Simulation summary

At the r2SCAN+rVV10 shifted to the HSE06 gap level, Tm$_2$NdRb$_3$Se$_6$ (C2/m) (remark: 4f levels left out) shows a photon energy at which the direct absorption coefficient reaches 1 μm⁻¹ of 3.44 eV, a computed optical absorption onset relative to E$_g$ of 0.74 eV, a photon energy at which the direct absorption coefficient reaches 10 μm⁻¹ of 3.56 eV, an α at 589 nm (direct transitions only) of 0.00 per μm and a maximum theoretical PV efficiency for a 0.5-micrometer-thick absorber (direct absorption only) of 1.3 %.
According to r2SCAN+rVV10 shifted to the HSE06 gap, C$_4$H$_3$KN$_2$O$_4$ (C2/c) has a photon energy at which the direct absorption coefficient reaches 1 μm⁻¹ of 4.13 eV, a computed optical absorption onset relative to E$_g$ of 0.04 eV, a photon energy at which the direct absorption coefficient reaches 10 μm⁻¹ of 4.17 eV, an α at 589 nm (direct transitions only) of 0.00 per μm and a maximum theoretical PV efficiency for a 0.5-micrometer-thick absorber (direct absorption only) of 0.0 %.
At the r2SCAN shifted to the HSE06 gap level, NpSr$_2$Rb$_3$O$_6$ (C2/m) shows a photon energy at which the direct absorption coefficient reaches 1 μm⁻¹ of 3.23 eV, a computed optical absorption onset relative to E$_g$ of 0.18 eV, a photon energy at which the direct absorption coefficient reaches 10 μm⁻¹ of 5.38 eV, an α at 589 nm (direct transitions only) of 0.00 per μm and a maximum theoretical PV efficiency for a 0.5-micrometer-thick absorber (direct absorption only) of 1.4 %.
At the r2SCAN shifted to the HSE06 gap with spin–orbit coupling level, PbSrNa$_2$F$_6$ (R3) shows a photon energy at which the direct absorption coefficient reaches 1 μm⁻¹ of 5.81 eV, a computed optical absorption onset relative to E$_g$ of 0.03 eV, a photon energy at which the direct absorption coefficient reaches 10 μm⁻¹ of 5.91 eV, an α at 589 nm (direct transitions only) of 0.00 per μm and a maximum theoretical PV efficiency for a 0.5-micrometer-thick absorber (direct absorption only) of 0.0 %.
At the r2SCAN+rVV10 shifted to the HSE06 gap level, Cs$_5$HI$_4$ (I4) shows a photon energy at which the direct absorption coefficient reaches 1 μm⁻¹ of 4.37 eV, a computed optical absorption onset relative to E$_g$ of 0.30 eV, a photon energy at which the direct absorption coefficient reaches 10 μm⁻¹ of 4.54 eV, an α at 589 nm (direct transitions only) of 0.00 per μm and a maximum theoretical PV efficiency for a 0.5-micrometer-thick absorber (direct absorption only) of 0.0 %.
At the r2SCAN+rVV10 shifted to the HSE06 gap level, Sn$_2$MgCs$_3$Cl$_9$ (P-3m1) shows a photon energy at which the direct absorption coefficient reaches 1 μm⁻¹ of 3.17 eV, a computed optical absorption onset relative to E$_g$ of 0.04 eV, a photon energy at which the direct absorption coefficient reaches 10 μm⁻¹ of 3.54 eV, an α at 589 nm (direct transitions only) of 0.00 per μm and a maximum theoretical PV efficiency for a 0.5-micrometer-thick absorber (direct absorption only) of 2.9 %.
According to r2SCAN+U+rVV10 shifted to the HSE06 gap, CoYNaCl$_6$ (P-31c) has a photon energy at which the direct absorption coefficient reaches 1 μm⁻¹ of 4.58 eV, a computed optical absorption onset relative to E$_g$ of 0.04 eV, a photon energy at which the direct absorption coefficient reaches 10 μm⁻¹ of 5.58 eV, an α at 589 nm (direct transitions only) of 0.00 per μm and a maximum theoretical PV efficiency for a 0.5-micrometer-thick absorber (direct absorption only) of 0.0 %.
According to r2SCAN+rVV10 shifted to the HSE06 gap, N3O9Yb (P21/c, no. 14) has a photon energy at which the direct absorption coefficient reaches 1 μm⁻¹ of 4.12 eV, a computed optical absorption onset relative to E$_g$ of 0.02 eV, a photon energy at which the direct absorption coefficient reaches 10 μm⁻¹ of 4.39 eV, an α at 589 nm (direct transitions only) of 0.00 per μm and a maximum theoretical PV efficiency for a 0.5-micrometer-thick absorber (direct absorption only) of 0.0 %.
According to r2SCAN shifted to the HSE06 gap, PdCuSrF$_6$ (P312) has a photon energy at which the direct absorption coefficient reaches 1 μm⁻¹ of 4.14 eV, a computed optical absorption onset relative to E$_g$ of 0.03 eV, a photon energy at which the direct absorption coefficient reaches 10 μm⁻¹ of 4.72 eV, an α at 589 nm (direct transitions only) of 0.00 per μm and a maximum theoretical PV efficiency for a 0.5-micrometer-thick absorber (direct absorption only) of 0.0 %.
At the r2SCAN shifted to the HSE06 gap level, magnesium thioaluminate (I-4) shows a photon energy at which the direct absorption coefficient reaches 1 μm⁻¹ of 4.97 eV, a computed optical absorption onset relative to E$_g$ of 0.52 eV, a photon energy at which the direct absorption coefficient reaches 10 μm⁻¹ of 5.44 eV, an α at 589 nm (direct transitions only) of 0.00 per μm and a maximum theoretical PV efficiency for a 0.5-micrometer-thick absorber (direct absorption only) of 0.0 %.
At the r2SCAN+U shifted to the HSE06 gap level, Ce2NBr3 (I41/a) shows a photon energy at which the direct absorption coefficient reaches 1 μm⁻¹ of 3.84 eV, a computed optical absorption onset relative to E$_g$ of 0.03 eV, a photon energy at which the direct absorption coefficient reaches 10 μm⁻¹ of 5.58 eV, an α at 589 nm (direct transitions only) of 0.00 per μm and a maximum theoretical PV efficiency for a 0.5-micrometer-thick absorber (direct absorption only) of 0.2 %.
At the r2SCAN+rVV10 shifted to the HSE06 gap level, C17H14FIO2S (P-1) shows a photon energy at which the direct absorption coefficient reaches 1 μm⁻¹ of 3.52 eV, a computed optical absorption onset relative to E$_g$ of 0.01 eV, a photon energy at which the direct absorption coefficient reaches 10 μm⁻¹ of 3.52 eV, an α at 589 nm (direct transitions only) of 0.00 per μm and a maximum theoretical PV efficiency for a 0.5-micrometer-thick absorber (direct absorption only) of 1.2 %.
At the r2SCAN shifted to the HSE06 gap level, SrAt$_2$·2H$_2$O (C2/c) shows a photon energy at which the direct absorption coefficient reaches 1 μm⁻¹ of 3.20 eV, a computed optical absorption onset relative to E$_g$ of 0.22 eV, a photon energy at which the direct absorption coefficient reaches 10 μm⁻¹ of 4.45 eV, an α at 589 nm (direct transitions only) of 0.00 per μm and a maximum theoretical PV efficiency for a 0.5-micrometer-thick absorber (direct absorption only) of 2.5 %.
At the r2SCAN+rVV10 shifted to the HSE06 gap level, Cs$_5$ClF$_4$ (C2/m) shows a photon energy at which the direct absorption coefficient reaches 1 μm⁻¹ of 6.85 eV, a computed optical absorption onset relative to E$_g$ of 0.17 eV, a photon energy at which the direct absorption coefficient reaches 10 μm⁻¹ of 7.54 eV, an α at 589 nm (direct transitions only) of 0.00 per μm and a maximum theoretical PV efficiency for a 0.5-micrometer-thick absorber (direct absorption only) of 0.0 %.
According to r2SCAN shifted to the HSE06 gap, ScLa$_3$O$_6$ (Cmc2$_1$) has a photon energy at which the direct absorption coefficient reaches 1 μm⁻¹ of 5.74 eV, a computed optical absorption onset relative to E$_g$ of 0.31 eV, a photon energy at which the direct absorption coefficient reaches 10 μm⁻¹ of 6.03 eV, an α at 589 nm (direct transitions only) of 0.00 per μm and a maximum theoretical PV efficiency for a 0.5-micrometer-thick absorber (direct absorption only) of 0.0 %.
According to r2SCAN+U+rVV10 shifted to the HSE06 gap, CoCuCl$_3$ (C2/m) has a photon energy at which the direct absorption coefficient reaches 1 μm⁻¹ of 2.77 eV, a computed optical absorption onset relative to E$_g$ of 0.10 eV, a photon energy at which the direct absorption coefficient reaches 10 μm⁻¹ of 3.17 eV, an α at 589 nm (direct transitions only) of 0.00 per μm and a maximum theoretical PV efficiency for a 0.5-micrometer-thick absorber (direct absorption only) of 6.9 %.
According to r2SCAN+rVV10 shifted to the HSE06 gap, potassium hexachloroplatinate (I4/m) has a photon energy at which the direct absorption coefficient reaches 1 μm⁻¹ of 3.51 eV, a computed optical absorption onset relative to E$_g$ of 0.43 eV, a photon energy at which the direct absorption coefficient reaches 10 μm⁻¹ of 4.02 eV, an α at 589 nm (direct transitions only) of 0.00 per μm and a maximum theoretical PV efficiency for a 0.5-micrometer-thick absorber (direct absorption only) of 1.5 %.
At the r2SCAN+U shifted to the HSE06 gap level, MnBa$_3$Ge$_2$O$_8$ (P-3m1) shows a photon energy at which the direct absorption coefficient reaches 1 μm⁻¹ of 5.29 eV, a computed optical absorption onset relative to E$_g$ of 0.85 eV, a photon energy at which the direct absorption coefficient reaches 10 μm⁻¹ of 5.95 eV, an α at 589 nm (direct transitions only) of 0.00 per μm and a maximum theoretical PV efficiency for a 0.5-micrometer-thick absorber (direct absorption only) of 0.0 %.
According to r2SCAN shifted to the HSE06 gap, SnTi$_4$O$_{10}$ (P-1) has a photon energy at which the direct absorption coefficient reaches 1 μm⁻¹ of 3.99 eV, a computed optical absorption onset relative to E$_g$ of 0.53 eV, a photon energy at which the direct absorption coefficient reaches 10 μm⁻¹ of 4.42 eV, an α at 589 nm (direct transitions only) of 0.00 per μm and a maximum theoretical PV efficiency for a 0.5-micrometer-thick absorber (direct absorption only) of 0.2 %.
According to r2SCAN+rVV10 shifted to the HSE06 gap, C4H8AgN3S (P21/m, No. 11) has a photon energy at which the direct absorption coefficient reaches 1 μm⁻¹ of 4.77 eV, a computed optical absorption onset relative to E$_g$ of 0.04 eV, a photon energy at which the direct absorption coefficient reaches 10 μm⁻¹ of 4.81 eV, an α at 589 nm (direct transitions only) of 0.00 per μm and a maximum theoretical PV efficiency for a 0.5-micrometer-thick absorber (direct absorption only) of 0.0 %.
At the r2SCAN shifted to the HSE06 gap level, PbTlIrH$_6$ (P3m1) shows a photon energy at which the direct absorption coefficient reaches 1 μm⁻¹ of 2.88 eV, a computed optical absorption onset relative to E$_g$ of 0.04 eV, a photon energy at which the direct absorption coefficient reaches 10 μm⁻¹ of 2.98 eV, an α at 589 nm (direct transitions only) of 0.00 per μm and a maximum theoretical PV efficiency for a 0.5-micrometer-thick absorber (direct absorption only) of 5.9 %.
At the r2SCAN shifted to the HSE06 gap level, rubidium oxalate (P2$_1$/c) shows a photon energy at which the direct absorption coefficient reaches 1 μm⁻¹ of 6.13 eV, a computed optical absorption onset relative to E$_g$ of 0.09 eV, a photon energy at which the direct absorption coefficient reaches 10 μm⁻¹ of 7.19 eV, an α at 589 nm (direct transitions only) of 0.00 per μm and a maximum theoretical PV efficiency for a 0.5-micrometer-thick absorber (direct absorption only) of 0.0 %.
According to r2SCAN shifted to the HSE06 gap, RhYO$_3$ (Cmcm) has a photon energy at which the direct absorption coefficient reaches 1 μm⁻¹ of 3.20 eV, a computed optical absorption onset relative to E$_g$ of 0.18 eV, a photon energy at which the direct absorption coefficient reaches 10 μm⁻¹ of 3.90 eV, an α at 589 nm (direct transitions only) of 0.00 per μm and a maximum theoretical PV efficiency for a 0.5-micrometer-thick absorber (direct absorption only) of 2.6 %.
At the r2SCAN shifted to the HSE06 gap level, Na$_4$GeO$_3$ (Cc) shows a photon energy at which the direct absorption coefficient reaches 1 μm⁻¹ of 3.31 eV, a computed optical absorption onset relative to E$_g$ of 0.55 eV, a photon energy at which the direct absorption coefficient reaches 10 μm⁻¹ of 3.38 eV, an α at 589 nm (direct transitions only) of 0.00 per μm and a maximum theoretical PV efficiency for a 0.5-micrometer-thick absorber (direct absorption only) of 2.8 %.
At the r2SCAN+U shifted to the HSE06 gap level, CrCaCsF$_6$ (Imma) shows a photon energy at which the direct absorption coefficient reaches 1 μm⁻¹ of 6.95 eV, a computed optical absorption onset relative to E$_g$ of 1.54 eV, a photon energy at which the direct absorption coefficient reaches 10 μm⁻¹ of 6.99 eV, an α at 589 nm (direct transitions only) of 0.00 per μm and a maximum theoretical PV efficiency for a 0.5-micrometer-thick absorber (direct absorption only) of 0.0 %.
According to r2SCAN+rVV10 shifted to the HSE06 gap, Rb2KLiBr4 (Imma) has a photon energy at which the direct absorption coefficient reaches 1 μm⁻¹ of 5.37 eV, a computed optical absorption onset relative to E$_g$ of 0.01 eV, a photon energy at which the direct absorption coefficient reaches 10 μm⁻¹ of 6.19 eV, an α at 589 nm (direct transitions only) of 0.00 per μm and a maximum theoretical PV efficiency for a 0.5-micrometer-thick absorber (direct absorption only) of 0.0 %.
According to r2SCAN shifted to the HSE06 gap, InLiKF$_5$ (C2/c) has a photon energy at which the direct absorption coefficient reaches 1 μm⁻¹ of 7.73 eV, a computed optical absorption onset relative to E$_g$ of 0.29 eV, a photon energy at which the direct absorption coefficient reaches 10 μm⁻¹ of 8.15 eV, an α at 589 nm (direct transitions only) of 0.00 per μm and a maximum theoretical PV efficiency for a 0.5-micrometer-thick absorber (direct absorption only) of 0.0 %.
According to r2SCAN shifted to the HSE06 gap, Y2Hf2O5Se2 (I4/mmm) has a photon energy at which the direct absorption coefficient reaches 1 μm⁻¹ of 3.11 eV, a computed optical absorption onset relative to E$_g$ of 0.03 eV, a photon energy at which the direct absorption coefficient reaches 10 μm⁻¹ of 4.26 eV, an α at 589 nm (direct transitions only) of 0.00 per μm and a maximum theoretical PV efficiency for a 0.5-micrometer-thick absorber (direct absorption only) of 2.8 %.
At the r2SCAN+rVV10 shifted to the HSE06 gap level, CdTl$_2$Rb$_2$Br$_6$ (C2/m) shows a photon energy at which the direct absorption coefficient reaches 1 μm⁻¹ of 4.06 eV, a computed optical absorption onset relative to E$_g$ of 0.29 eV, a photon energy at which the direct absorption coefficient reaches 10 μm⁻¹ of 4.32 eV, an α at 589 nm (direct transitions only) of 0.00 per μm and a maximum theoretical PV efficiency for a 0.5-micrometer-thick absorber (direct absorption only) of 0.0 %.
At the r2SCAN+U shifted to the HSE06 gap level, Al$_2$VO$_7$B$_2$ (R32) shows a photon energy at which the direct absorption coefficient reaches 1 μm⁻¹ of 5.17 eV, a computed optical absorption onset relative to E$_g$ of 1.53 eV, a photon energy at which the direct absorption coefficient reaches 10 μm⁻¹ of 6.90 eV, an α at 589 nm (direct transitions only) of 0.00 per μm and a maximum theoretical PV efficiency for a 0.5-micrometer-thick absorber (direct absorption only) of 0.0 %.
At the r2SCAN shifted to the HSE06 gap level, Pr3Si2S8I (C2/c) (remark: 4f levels left out) shows a photon energy at which the direct absorption coefficient reaches 1 μm⁻¹ of 3.78 eV, a computed optical absorption onset relative to E$_g$ of 0.26 eV, a photon energy at which the direct absorption coefficient reaches 10 μm⁻¹ of 4.08 eV, an α at 589 nm (direct transitions only) of 0.00 per μm and a maximum theoretical PV efficiency for a 0.5-micrometer-thick absorber (direct absorption only) of 0.4 %.
At the r2SCAN+rVV10 shifted to the HSE06 gap level, AgCl8Pu2Tl (P2/m, no. 10) shows a photon energy at which the direct absorption coefficient reaches 1 μm⁻¹ of 3.67 eV, a computed optical absorption onset relative to E$_g$ of 0.28 eV, a photon energy at which the direct absorption coefficient reaches 10 μm⁻¹ of 5.85 eV, an α at 589 nm (direct transitions only) of 0.00 per μm and a maximum theoretical PV efficiency for a 0.5-micrometer-thick absorber (direct absorption only) of 0.4 %.